DFT results

With r2SCAN on HSE06 geometries, we obtain for the Cl–Hf complex (Cl$_\text{O}$–Hf$_\text{Zr}$) in monoclinic ZrO$_{2}$ (charge 0, spin 1/2, on the O site with 3 Zr at a mean 2.09 Å, about C1 symmetry, nucleus: Zr with 7 O at 2.06 to 2.30 Å, 3.3 Å from the atom with the most spin) (remark: hardly checked against measurements for such a metal; the orbital term is left out, and may be large; the isotropic part lacks core polarization; in a test radical the isotropic part was over 25% off the all-electron value) an anisotropic component (A∥ − A$_{iso}$)/2 of the ⁹¹Zr hyperfine tensor of -0.69 MHz.